Computed values

1. (010)-oriented triclinic Ba13Bi11O36 surface in #2, terminated by 4 O over 2 O: r²SCAN isotropic surface stress f (tensile positive) 0.1 N/m
2. bixbyite diindium trioxide in #206, W_In-Ge_In pair: HSE06 E_bind for Fermi level at the host's own trapped hole's level (positive if bound) -0.72 eV, E_bind for EF at midgap (positive if bound) -0.72 eV, E_bind for EF at the CBM (positive if bound) -0.47 eV, E_bind for neutral defects (positive if bound) -0.47 eV
3. (211)-oriented tetragonal La2MoO5 surface in #87, terminated by 4 O over MoO: r2SCAN+U isotropic surface stress f (tensile positive) 1.1 N/m
4. tetragonal BaSr2GaO4F in #140, point defect Si_Ga, at the defect's most favorable μ limit: r2SCAN with HSE06 band edges (remark: further charges may be stable) energy of formation for net charge +1 with the electron chemical potential at the VBM -3.19 eV
5. tetragonal Sr3GeO5 in #130, point defect As_Ge: HSE06 (+/-) transition level above the valence band 3.24 eV, (+/-) transition level below the conduction band 1.38 eV
6. cubic CaF2 (calcium difluoride) in #225, H_i-Va_F pair: HSE06 (remark: the atom fills the vacancy) net magnetic moment of the defect with charge 0 0 μ_B
7. Sc3AlO in Cmcm, (010) surface, ending in half a plane of O over Sc: r²SCAN isotropic surface stress f (tensile positive) 0.2 N/m
8. B3 magnesium monosulfide, point defect Al_Mg, at the defect's most favorable μ limit: r2SCAN with HSE06 band edges (remark: further charges may be stable) energy of defect formation with the Fermi level at the gap centre -0.52 eV
9. (100)-oriented monoclinic NaLaNiWO6 surface in #11, terminated by 2 O over O and Na: r2SCAN+U filled surface-state position with respect to the VB maximum 0.28 eV, empty surface state depth below EC 0.87 eV, isotropic surface stress f (tensile positive) 0.3 N/m
10. (21-34)-oriented rhombohedral Y3ZrO6 surface in #148, terminated by Y over YO2, Y and Zr2O8: r²SCAN work function φ 2.78 eV
11. MoO0.256S1.744 in #160, random mixed crystal: r2SCAN+rVV10 average Mo–S bond length 2.40 Å, average Mo–O bond length 2.06 Å
12. monoclinic Ag2SiSe3 in #14, point defect Se_Si: r2SCAN with HSE06 band edges (remark: further charges may be stable) ZPL for capture of a valence-band hole (initial charge state -1) 0.99 eV, lattice relaxation energy for hole capture by the -1 charge state 0.38 eV, average vibrational quantum for hole capture by a center of charge -1 13 meV, lower limit on the Huang–Rhys factor for hole capture by a center of charge -1 29.4, classical hole capture barrier (q = -1) 0.25 eV, free-to-bound emission peak (radiative hole capture, initial q = -1) 0.62 eV
13. huntite CaMg3(CO3)4, point defect Va_O, at (0.01, 0.21, 0.18), Wyckoff 18f, defect E_form minimized over allowed chemical potentials: r2SCAN with HSE06 band edges (remark: further charges may be stable) energy of defect formation with the Fermi level at the gap centre 2.48 eV
14. monoclinic Bi2CuSbO6 in #14, point defect Sb_Bi: r2SCAN with HSE06 band edges number of unpaired electrons (q = +1) 1, number of unpaired electrons (q = 0) 0.00, number of unpaired electrons (q = -2) 0.00
15. rhombohedral K4HgAs2 in #166, neutral point defect Va_K, Wyckoff position 6c at (0, 0, 0.39), K-rich limit: r2SCAN+rVV10 E_f (unrelaxed) 2.20 eV, ΔM_net 0.9 μ_B
16. monoclinic SrSnV2O8 in #15, point defect Si_V: r2SCAN with HSE06 band edges zero-phonon energy for electron capture at a centre of charge 0 3.18 eV, lattice relaxation energy for electron capture by the 0 charge state 1.21 eV, average phonon energy for electron capture in charge state 0 65 meV, lower bound on the Huang–Rhys factor S for electron capture in charge state 0 18.6, classical barrier height Eb for radiationless electron capture at defect charge 0 0.79 eV, luminescence peak if a centre of charge 0 captures an electron radiatively 1.96 eV
17. (0001)-oriented hexagonal ScAl3C3 surface in #194, terminated by a half-occupied layer of Sc over C: r²SCAN isotropic surface stress f (tensile positive) -1.8 N/m
18. monoclinic KNd(SO4)2·H2O in #14, point defect Va_O, Wyckoff site 4e at 0.3, 0.54, 0.53, growth conditions giving the lowest defect formation energy: r2SCAN with HSE06 band edges energy of formation for net charge 0 with the electron chemical potential at the VBM 1.76 eV, energy of formation for net charge -2 with the electron chemical potential at the VBM 12.80 eV
19. Y8Si11 in Imm2, (011) surface, ending in Y over Si and, on the other side, ending in YSi over Si: r²SCAN surface energy γ̄ (mean of top and bottom surfaces) 1.17 J m-2, average tensile surface stress (τ11 + τ22)/2 1.3 N/m
20. (111)-oriented Heusler Ru2CrGe surface, terminated by Ge over Ru: r²SCAN work function φ 5.02 eV
21. monoclinic hafnium(IV) oxide, point defect Mg_i: r2SCAN with HSE06 band edges (remark: further charges may be stable) number of unpaired electrons (q = +2) 0.00, number of unpaired electrons (q = +1) 1
22. Cu1.917Ag1.083AsS4 in Pmn21, random alloy: r²SCAN average Cu–S bond length 2.30 Å, average Ag–S bond length 2.52 Å
23. (111)-oriented half-Heusler TiCoAs surface in #216, terminated by Ti over Co, from the bulk band edges: r²SCAN electron affinity χ 2.67 eV
24. monoclinic Ba3SrPd2 in #12: r2SCAN+rVV10 layer thickness z_max − z_min from atomic coordinates 3.52 Å, layer-to-layer distance in the crystal 7.25 Å, distance of closest approach between atoms of different layers 4.65 Å
25. (311)-oriented pyrite-type plumbic oxide surface in #205, terminated by O over Pb2O2: r²SCAN isotropic surface stress f (tensile positive) 0.0 N/m
26. Ba6SnNb4O18 in R-3m, Ba vacancy, site 6c at 0 0 0.36, in the growth that favours it most: r2SCAN with HSE06 band edges (remark: further charges may be stable) energy of formation for net charge +2 with the electron chemical potential at the VBM 2.73 eV, energy of formation for net charge 0 with the electron chemical potential at the VBM 4.49 eV, energy of formation for net charge -2 with the electron chemical potential at the VBM 5.65 eV
27. Zr in P63/mmc, (10-12) surface, ending in Zr over 2 Zr: r²SCAN work function φ 3.96 eV [lab value: Zr (phase not stated): work function 4.13 eV (Richardson constant, A0 = 330 A/cm2K2, thermionic emission)]
28. theta-aluminum(III) oxide, H_i-N_O pair: HSE06 E_bind for EF at the VBM (positive if bound) -1.27 eV, E_bind for EF at midgap (positive if bound) 2.14 eV, E_bind for EF at the CBM (positive if bound) -0.78 eV, E_bind for neutral defects (positive if bound) 4.90 eV
29. (11-20)-oriented trigonal Al2WO6 surface in #162, terminated by 3 O over Al2W: r²SCAN surface energy σ 1.47 J m-2
30. (110)-oriented clathrate-I elemental silicon surface, terminated by Si over Si and 2 Si, from the bulk band edges: r²SCAN ionization potential 5.64 eV [lab value: Si (Fd-3m): ionisation energy 5.3 eV (single crystal, (110) face, clean reconstructed surface)]
31. tetragonal Ti2FePtSb2 in #122, point defect Va_Fe, at the defect's most favorable μ limit: r2SCAN with HSE06 band edges energy of defect formation with the Fermi level at the gap centre 1.26 eV
32. CaSc1.5V0.5O4 in #14, random mixed crystal: r2SCAN+U enthalpy of formation -3.53 eV per atom